| compound | symmetry | system | functional | remark | result |
|---|---|---|---|---|---|
| NiRhMg4 | P4/mmm, tetragonal | (110) slab, 4.4 Å thick film | HSE06 hybrid DFT | - | vacuum work function 3.68 eV |
| Pb5SnSe4S2 | P2/m | - | r2SCAN meta-GGA | - | alloy formation enthalpy from the P2/m parent compounds Pb5SnS6 and Pb5SnSe6 9.836 meV/atom |
| epsilon-Ti2N | P42/mnm | (110) surface, 6.9 Å film | PET-OMAD-S (machine-learned potential) | - | γ_surf 2.32 J m-2 |
| Mg2FeO4 | I41/amd | - | DFT (PBEsol) | - | density of states N(E) averaged over approximately EF ± 0.4 eV 0.394 states/eV per atom; electron spin polarization in an energy window around EF 99.83 %; maximum spin magnetic moment on a single atom 3.008 μB |
| ZnNiRuHf | Pmmm, orthorhombic | Co dopant on a Ni site, 1 out of 8 | r²SCAN+rVV10 | - | density of states N(E) averaged over approximately EF ± 0.4 eV 0.273 states/eV per atom |
| Cs2CaZn2S4 | C2/m | - | PBE0 | - | volume 27.0 A^3/atom |
| La3CaSe4 | Cmmm, orthorhombic | neutral Se interstitial, 32-atom supercell, referenced to the pure elements | PET-OMat-S (machine-learned potential) | - | defect formation enthalpy ΔHf 0.82 eV |
| MoZr5 | P4/mmm, tetragonal | (101) slab, 12.7 Å thick film | DFT-LDA | doubtful: the cells may differ in a second way, such as a distortion that only some of them made, so their differences needn't come from the stated change | density of states N(E) averaged over approximately EF ± 0.2 eV 1.286 states/eV per atom |